According to HSE06 on r2SCAN geometries, an In atom (bonded to 5 O at 2.10 to 2.23 Å) in reduced-density amorphous InGaZnO4 (ρ = 5.24 g cm⁻³) (defect-free, quenched sample 4) (remark: such values missed their lab check, which had only other elements; a learned potential made the glass) has a ¹¹⁵In quadrupole coupling C_Q (eQV_zz/h) of 331 MHz.